DFT results

Task: estimate the PBEsol ΔSCF on r2SCAN+rVV10 geometries result for an O atom (bonded to C, and to Zn of the surface) of intact adsorbed acetic acid on bare a-InGaZnO4 surface (adsorbed at an areal density of 0.86/nm²) (remark: not checked against measurements; one small patch, and a learned potential made the glass; at best metastable, as a reacted form is lower).
Answer: core-level O 1s binding-energy shift (relative to O bonded to C in gaseous AcOH) -0.32 eV

Q: What does LAK ΔSCF on r2SCAN geometries give for an O atom (neighbours Ga at 1.89 Å (which has 5 O), Zn at 2.01 Å (5 O), In at 2.07 Å (6 O), In at 2.15 Å (6 O)) in a-InGaZnO (In:Ga:Zn = 2:2:1) (no defects, quench #5) (remark: not checked against measurements; a learned potential made the glass)?
A: The core-level O 1s binding-energy shift (relative to its element's mean in the defect-free film) is 0.33 eV.